* GaP in R-3m, +1% biaxial strain in the (11-20) plane, other dimensions held: r2SCAN calculated smallest direct gap 1.535 eV; vs lab value: unstrained GaP (F-43m): smallest direct gap = 2.9 eV
* HfV4Si3 in I4/mcm: PET-OMAD-S (machine-learned potential) formation energy -0.5 eV/atom
* La3ScMn2O8 in P4mm: PBE+U net magnetic moment 0.7 μB/atom
* K2LiFeF6 in P-3m1: SevenNet-0 (machine-learned potential) volume 15 Å³/atom